Computed values

Calculations on the gas-phase dissociation TiCl3(Me-amd)⁺ → TiCl3 + Me-amd⁺ (rearranged) (Me-amd: N,N'-dimethylacetamidinato) with ωB97M-V//ωB97X-D3(BJ) (remark: not checked against measurements) yield a dissociation energy at 0 K of 3.34 eV.
Calculations on the gas-phase dissociation SbMe2(NHtBu)⁻ → SbMe2 + NHtBu⁻ with ωB97M-V//ωB97X-D3(BJ) (remark: not checked against measurements; the ion is at best metastable) yield a dissociation energy at 0 K of 1.11 eV.